When Fe5Co2Ni (I4/mmm) is calculated with DFT (PBEsol), the density of states within about 0.4 eV of the Fermi level is 0.890 states/eV per atom, the spin polarisation near the Fermi level is -53.09 % and the largest spin moment on one atom is 2.697 μB.

When Ga2PdSiSr (C2) is calculated with DFT (r2SCAN), the theoretical band gap is 0.00 eV.